Calculated properties

hexagonal TiSi$_{2}$ in P6$_{2}$22, hexagonal, C40 structure, uniaxial tension along [10$\bar{1}$0], all other stress components relaxed by r²SCAN -> interatomic distance of the most elongated Ti-Si neighbor pair at 12.5% strain in tension 3.200 Å, interatomic distance of the most elongated Ti-Si neighbor pair at 15% strain in tension 3.365 Å
the aqueous cleavage of the Si-N bond of SiF2-NH in the ring SiF2NH(SiH2NH) (a cluster model of silicon nitride) by HF, 3 further explicit waters, etchant at 1 mol/L, associative path by ωB97M-V/SMD//B3LYP-D4 (remark: this method missed its lab check; ωB97M-V's Si-N barriers are far below those from measured etch rates) -> ΔE‡_elec(gas) contribution to ΔG‡ (25 °C) -0.2 kJ/mol, continuum solvation contribution to ΔG‡ at 25 °C -13.8 kJ/mol, ZPE part of the Gibbs barrier (25 °C) 0.3 kJ/mol, thermal enthalpy part of the Gibbs energy barrier at 25 °C 1.7 kJ/mol, ΔG‡ − ΔH‡ at 25 °C (entropic term, −TΔS‡) 44.4 kJ/mol
In-Ga-Zn oxide (amorphous, 2:1:1 metal atomic ratio), O atom (bonded to 3 In and 1 Ga; 3.37 Å from the defect) at an O vacancy with one H 2.3 Å away (charge -1; as H on metal; the missing O was bonded to 1 In, 1 Ga and 1 Zn; the metals nearest to the vacant site are Ga at 1.6 Å, In at 1.8 Å, Zn at 2.6 Å, Zn at 2.9 Å and Ga at 3.4 Å) by LAK on r2SCAN geometries (remark: such values missed their lab check; a learned potential made the glass; metals trap two of the electrons, and in HSE06 such forms are almost never as stable as charge +1) -> C_Q (e²qQ/h) of ¹⁷O -2.19 MHz
4H-SiC(0001), with one OH on each top Si atom, surface O atom (bonded to Si, and to C of the adsorbate; level with the adsorbate-free surface's top heavy atom) beside reacted CF2 (turned into CHF2 (with H from the slab, on O)), coverage 1.02 per nm² by r2SCAN on r2SCAN+rVV10 geometries (remark: an idealized termination; other products may be lower) -> Bader charge on O in the ground state -1.44 e, q$_{Bader}$(O) with the core hole (hole charge included) -0.82 e
Zr(N(CH3)2)3 adsorbed on Al-terminated D023-ZrAl3(110) by RPBE//rev-vdW-DF2 (remark: the same calculation in rev-vdW-DF2 missed its lab check) -> formation energy relative to Zr(s), CH$_{4}$(g), NH$_{3}$(g) and H$_{2}$(g) 4.87 eV
the gas-phase protolysis Pt(MeCp)(CH3)2(OH) + H2O → Pt(MeCp)(CH3)(OH)2 + CH4 by ωB97X-D3(BJ) -> entropy change from separated reactants to the transition state on the singlet potential energy surface at 298 K and 1 bar -157.6 J/(mol K), ΔE$_{ZPE}$ (singlet TS minus separated reactants) -3.7 kJ/mol
In-Ga-Zn oxide (amorphous, 4:1:1 metal atomic ratio), O atom (of a hydroxyl; neighbours In at 2.16 Å (which has 6 O), In at 2.23 Å (5 O), In at 2.51 Å (6 O); H at 0.988 Å; 0.99 Å from the defect) at interstitial H (charge +1; as a hydroxyl; nearest metals Ga at 2.6 Å, In at 2.6 Å, In at 2.8 Å, In at 3.0 Å and In at 3.3 Å) by HSE06 ΔSCF on r2SCAN geometries (remark: a learned potential made the glass; the structure isn't a minimum in HSE06; includes a lasting rearrangement of the glass; without the cell's charged background, about 0.2 eV higher per unit of positive charge) -> O 1s binding energy relative to the average for oxygen in the defect-free film 1.32 eV
GaAs (110) surface, otherwise clean, reaction C2H5* + H* → C2H6(g) (recombinative desorption) at two top atoms that face each other across a trough (Ga-C2H5 and As-H), lateral cell area of 1.35 nm² by rev-vdW-DF2//r2SCAN+rVV10 (remark: r2SCAN+rVV10 missed its lab check on barriers) -> activation energy barrier (E$_{a}$) 0.99 eV, reverse activation barrier measured from the adsorbed final state 1.84 eV
bare Cu(111), Sn atom (bonded to 4 O, and to Cu of the surface) of intact adsorbed Sn(OMe)4, coverage 1.14 per nm² by RPBE ΔSCF on r2SCAN+rVV10 geometries (remark: not checked against measurements; partly dissociated, with a bond stretched by over 18%) -> core-level Sn 3d5/2 binding-energy shift (relative to Sn bonded to 4 O in gaseous Sn(OMe)4, after adding the adsorbate-free surface's work function) -2.58 eV
bare Ge(100), with buckled dimers (p(2×2)), Cl atom (bonded to Ge of the surface) of reacted Si2Cl6 (split into Cl5Si2 (on Ge) and Cl (on Ge)), coverage 0.78 per nm² by r2SCAN ΔSCF on r2SCAN+rVV10 geometries (remark: not checked against measurements; other products may be lower) -> E$_{B}$(Cl 2p3/2) − E$_{B}$(Cl 2p3/2, Cl bonded to Si in Si$_{2}$Cl$_{6}$ gas) -3.35 eV, initial-state contribution to the chlorine 2p3/2 chemical shift from chlorine bonded to silicon in Si$_{2}$Cl$_{6}$ vapour -1.19 eV, final-state component ΔE$_{final}$ of the Cl 2p3/2 shift from Cl bonded to Si in Si$_{2}$Cl$_{6}$ gas -2.16 eV
an O vacancy with added S near the interface of amorphous Al2O3 on amorphous SiO2, 0.6 Å into the amorphous Al2O3 from interface 1 by HSE (remark: one site in one model; a metastable level; includes a wider rearrangement of the stack; its depth differs with its charge; this method missed its lab check) -> E$_{t}$ − E$_{v}$ (+2/+1), a-Al$_{2}$O$_{3}$ 1.53 eV
CH$_{3}$OH(a) → CH$_{3}$(a) + OH(a) on Ir(211) precovered with 1.8 × 10¹⁴ CH$_{2}$CHCH$_{2}$/cm², lateral cell area: 1.09 nm² by harmonic transition-state theory on r2SCAN+rVV10//rev-vdW-DF2 (remark: the same calculation in rev-vdW-DF2 missed its lab check on clean surfaces' barriers) -> log10 of the forward rate constant in s⁻¹ at 200 °C -3.1, log10 of the forward rate constant in s⁻¹ at 300 °C -0.3, log10 of the forward rate constant in s⁻¹ at 400 °C 1.7, log10(k$_{rev}$/s⁻¹) at 300 °C, per site at unit coverages -12.0, log10 of the probability of reaction per impinging gas molecule at 300 °C, provided the layer does not block it -9.3
InP in F$\bar{4}$3m, cubic, ordered alloy formed by replacing 1 out of every 8 P atoms with Sb, In$_{8}$P$_{7}$Sb (F$\bar{4}$3m), uncharged cell by GGA-PBEsol -> mean lattice parameter ⟨a⟩ (host-cell basis) 5.960 Å
reaction Ni(Me-amd)2* + O* → Ni(Me-amd)* + CH3NC(CH3)(O)NCH3* on Ni(111), Me-amd: N,N'-dimethylacetamidinate by harmonic transition-state theory on RPBE//rev-vdW-DF2 (remark: only an estimate, as no saddle converged) -> log10 of the forward rate constant in s⁻¹ at 200 °C, per site at unit coverages -13.5, log10 of the forward rate constant in s⁻¹ at 300 °C, per site at unit coverages -8.8, log10 of the forward rate constant in s⁻¹ at 400 °C, per site at unit coverages -5.5, log10(k$_{rev}$/s⁻¹) at 300 °C, per site at unit coverages -3.7
bromellite (BeO), substitutional gallium impurity at the beryllium site (GaBe), defects of charge -1 at 1×10²⁰ cm⁻³, no scattering by free electrons or holes, mean over crystal directions by HSE06 (partly with r2SCAN force constants) + T-matrix and Boltzmann transport (remark: the same calculation in r2SCAN missed its lab check on dopants that give free carriers; the defect's scattering is probably a little low) -> drop in κ$_{lat}$ at T = 300 K 70 %, defect-induced thermal resistivity at 300 K 6.1 m K/kW
SiO$_{2}$(101) (α-cristobalite, 4.9 single silanols/nm²), band of the Si-O stretch of OH bonded to Si (mixed with the motion of the slab's own bonds; one mode per cell) at the reacting site before the step O-HfCl3* + H2Se → O-HfCl2(SeH)* + HCl (earlier: HfCl4 binds at O-H and loses Cl as HCl), A$_{cell}$ = 1.6 nm² by HSE06-D3(BJ) -> average interatomic distance in the bonds that stretch 1.614 Å
shorted BaTiO$_{3}$-based FeCAP (P4mm phase, (001) orientation) with Al(001) electrodes, 16 cation planes thick, ending in TiO2 below and BaO above, fcc Al strained to fit the film, started as one domain, polarized away from the top interface by r2SCAN+rVV10 (remark: not checked against measurements; an electrode reconstructed; carriers spilled into the film in r2SCAN+rVV10, so barriers and fields reflect a pinned band edge, not the interface) -> internal electric field along the film normal (positive along the polarization) 1.0 MV/cm
breaking of the Hf-O bond in a cluster model of HfO$_{2}$, Hf(OH)$_{3}$-OHf(OH)$_{3}$, on reaction with HF$_{2}$⁻ in the aqueous phase, 4 addl. explicit H2O, 1 M etchant, alt. path (not lowest found), ligand association at the metal first by PBE0-D3(BJ)/SMD//B3LYP-D4 (remark: this method missed its lab check; the metal has fewer neighbors than in many solids, so may react far more easily than its film; the metal may hold too few waters; ωB97M-V's barriers on metals are below measured ones; forms with a further bridge, which can be much lower, were left out) -> Δ‡G at 25 °C (greatest increase from the reactants or any preceding local minimum) 54.7 kJ/mol
AlN, hafnium–vacancy defect pair (HfAl–VN), charge 0, spin 1, about Cs symmetry, nucleus: N with 4 Al at 1.90 to 1.93 Å and 1 Hf at 2.90 Å, 2.9 Å from the atom with the most spin by HSE -> ¹⁴N HFC principal value A$_{ii}$ (lowest in magnitude) 9.56 MHz, principal component of A(¹⁴N) with the second-largest magnitude 9.91 MHz, largest-magnitude principal value of the ¹⁴N hyperfine tensor 13.0 MHz, core polarisation term of the ¹⁴N isotropic HFCC -1.04 MHz
HfZrO4 in Pc, F on O's site next to Ti on Hf's site, polar orthorhombic phase, Hf and Zr in alternate (001) planes, charge 0, spin 1/2, on the O site with 2 Hf and 1 Zr at a mean 2.11 Å, about C1 symmetry, nucleus: Zr with 7 O at 2.04 to 2.25 Å, 3.35 Å from the atom with the most spin by r2SCAN on HSE06 geometries (remark: not checked against measurements) -> e²qQ/h (⁹¹Zr) 15.9 MHz
amorphous SnO2, reaction Sn-O + H2O → Sn-OH + H-O of one molecule with one Sn-O bond, at one 1.93 Å bond picked for a low transition state, with the attacked Sn bonded to 5 O, and the leaving O to 2 Sn at an angle of 128° to the bond by r2SCAN+rVV10 (remark: this method missed its lab check on reaction energies; a learned potential made the glass; other bonds change too; the search is unsure in glasses with a metal; the attacked bond doesn't fully break) -> reaction free energy ΔG (T = 25 °C, p = 1 bar for each gas) -0.93 eV, reaction free energy ΔG (T = 400 °C, p = 1 bar for each gas) -0.26 eV, reaction free energy ΔG (T = 900 °C, p = 1 bar for each gas) 0.60 eV
MgO, substitutional cobalt impurity at the magnesium site (CoMg), charge +2, spin 1/2, about D3d symmetry, nucleus: O with 6 Mg at 2.09 to 2.12 Å, 3.62 Å from the atom with the most spin, mean of 2 alike by PBEsol on HSE06 geometries (remark: a mean over unlike nuclei or directions; another electronic state than HSE06's) -> isotropic hyperfine parameter a for ¹⁷O -0.15 MHz, axial component of the ¹⁷O hyperfine tensor, (A∥ − A$_{iso}$)/2 -0.31 MHz, nuclear quadrupole coupling constant of ¹⁷O 0.00 MHz, net spin within the atom's Voronoi cell 0.003 electrons
uncovered (0001) face of cobalt, gain peak (mostly the up-and-down vibration of H bonded to three Co) in the infrared difference spectrum (after less before, reacting groups only, field normal to the surface, 20 cm-1 line width) of the step aniline → NHPh* + H* (aniline dissociates at a bond to H), A$_{cell}$ = 0.8 nm² by r2SCAN+rVV10 (remark: such values missed their lab check in r2SCAN+rVV10; the product may have lower forms) -> ω$_{harm}$ 1158 cm-1
gaseous SiF3(OH), name: trifluoro(hydroxy)silane by G0W0@ωB97X-D3(BJ)//ωB97X-D3(BJ) -> IE of occupied level 7, numbered from the top with degenerate levels merged 19.5 eV